First-principles data

At the DFT-r2SCAN level, O vacancy with added H near the amorphous HfO2/amorphous InGa3Zn2O8 interface (d_int = 1.4 Å (in a-InGa3Zn2O8, from interface #1)) (remark: one site in one model; includes a wider rearrangement of the stack; a lower structure may be missing; the passivant doesn't stay bonded at the defect; its depth differs with its charge; not checked against measurements) shows a binding energy (positive if bound) relative to interstitial H 4.9 Å into the amorphous InGa3Zn2O8, Fermi level at the VBM of amorphous InGa3Zn2O8 of -0.35 eV, a binding energy relative to interstitial H 4.9 Å into amorphous InGa3Zn2O8, bound positive, midgap Fermi level of amorphous InGa3Zn2O8 of -0.35 eV and an energy to release H to an interstitial site 4.9 Å into amorphous InGa3Zn2O8, Fermi level at the CBM of amorphous InGa3Zn2O8 of -0.35 eV.